HfCl4 adsorbed on a full inhibitor layer of ethanol (bound by EtOH → C2H5O* + ½ H2; 4.2 per nm²) on clean platinum (111) surface (1.67 nm² cell) was studied in r2SCAN+rVV10 (remark: the reference layer relaxed to a lower form), where its closest approach of the molecule's Cl to any surface Pt atom equals 2.64 Å, its shortest hafnium–oxygen distance, from the molecule to an inhibitor equals 2.23 Å, its Hf height of the precursor above the pristine layer's top heavy atom equals 1.3 Å and its Bader net charge of the adsorbate equals 0.01 e.